Calculated properties

Q: What does r2SCAN meta-GGA give for the (102) orthorhombic AgBa₄LiNa₂Te₄F₄ surface (P222, orthorhombic)?
A: The surface energy is 0.5 J m⁻².

Q: What does r2SCAN meta-GGA give for the (310) cubic AgCo₄Sb₁₂ surface (Im-3, cubic) (spin polarisation off)?
A: The surface energy is 0.9 J m⁻².

Q: What does r2SCAN meta-GGA give for the (010) orthorhombic Zr₂Si₃Se surface (Cmcm, orthorhombic)?
A: The surface energy is 0.2 J m⁻².

Q: What does r2SCAN meta-GGA give for the (010) orthorhombic AlRu₆Ti₃Ge₂ surface (Immm, orthorhombic)?
A: The surface energy is 2.3 J m⁻².

Q: What does r2SCAN meta-GGA give for the (10-10) trigonal Al₅Co₄Si surface (P3m1, trigonal)?
A: The surface energy is 1.9 J m⁻².

Q: What does r2SCAN meta-GGA give for the (110) cubic AlNiGe surface (F-43m, cubic) (spin polarisation off)?
A: The surface energy is 1.5 J m⁻².

Task: estimate the r2SCAN+U result for the (001) surface of MnGa2O4 (P4122) (remark: may be polar).
Answer: surface energy 1.3 J m⁻²

Task: estimate the r2SCAN+rVV10 result for the (21-30) surface of KMo3Se3 (P63/m).
Answer: surface energy 0.4 J m⁻²